DFT results

At the DFT (r2SCAN) level, a S–Lu defect pair (S$_{O}$–Lu$_{Hf}$) in m-hafnium dioxide (defect charge +3, O site with CN = 3, C1 point symmetry) shows a mean separation of the defect's sulfur atom from 2 neighbouring oxygen atoms of 1.590 Å and a total spin moment m$_{spin}$ of 0 μ_B.